Relaxed structures from a DFT study of the reaction ScBr3* → ScBr2* + Br* on Al/Sc-terminated Al3Sc(111) precovered with 10.3 H per nm²

They can include metastable forms and reference structures, such as a clean host or a free molecule. Learned potentials proposed many of the starting structures, and made any amorphous part.

A slab (Al48H12Sc16), relaxed in rev-vdW-DF2 with the first 32 atoms held:
76
Lattice="11.5808 0 0 -5.7904 10.0292 0 0 0 25" pbc="T T F"
Sc 0 0 6
Al 2.895 0 6
Sc 5.79 0 6
Al 8.686 0 6
Al -1.448 2.507 6
Al 1.448 2.507 6
Al 4.343 2.507 6
Al 7.238 2.507 6
Sc -2.895 5.015 6
Al 0 5.015 6
Sc 2.895 5.015 6
Al 5.79 5.015 6
Al -4.343 7.522 6
Al -1.448 7.522 6
Al 1.448 7.522 6
Al 4.343 7.522 6
Al 1.448 0.836 8.364
Al 4.343 0.836 8.364
Al 7.238 0.836 8.364
Al 10.133 0.836 8.364
Sc 0 3.343 8.364
Al 2.895 3.343 8.364
Sc 5.79 3.343 8.364
Al 8.686 3.343 8.364
Al -1.448 5.85 8.364
Al 1.448 5.85 8.364
Al 4.343 5.85 8.364
Al 7.238 5.85 8.364
Sc -2.895 8.358 8.364
Al 0 8.358 8.364
Sc 2.895 8.358 8.364
Al 5.79 8.358 8.364
Sc 8.701 1.635 10.631
Al 5.788 1.647 10.747
Al 0.014 1.676 10.728
Al 1.465 4.201 10.75
Al 4.325 4.187 10.742
Al -4.338 9.198 10.719
Al -1.439 9.214 10.697
Al 4.387 9.194 10.718
Sc 2.896 1.679 10.777
Al -1.473 4.202 10.762
Al 7.261 4.191 10.758
Al -2.909 6.727 10.761
Sc -0.013 6.684 10.796
Al 2.91 6.692 10.79
Sc 5.796 6.667 10.769
Al 1.442 9.177 10.774
Al 7.288 2.478 12.943
Al 10.077 2.509 12.948
Al 8.732 0.004 13.023
Al -1.482 7.612 13.044
Al -2.896 9.937 13.033
Sc 0.003 0.087 13.14
Al 7.14 7.645 13.146
Sc 5.809 0 13.179
Al 4.391 2.523 13.188
Al 1.399 2.558 13.169
Al 5.766 4.923 13.168
Al -0.011 4.955 13.198
Sc 2.895 5.015 13.167
Sc -2.923 5.077 13.218
Al 1.491 7.543 13.205
Al 4.322 7.582 13.216
H 8.664 3.171 14.027
H -2.94 6.92 14.026
H 7.435 0.93 14.056
H 10.002 1.011 14.073
H 2.881 3.226 14.155
H 1.361 5.93 14.17
H 4.432 5.928 14.153
H 1.083 1.334 14.338
H 4.751 1.322 14.372
H -1.219 5.15 14.399
H 6.954 5.2 14.368
H 0.722 8.517 14.397
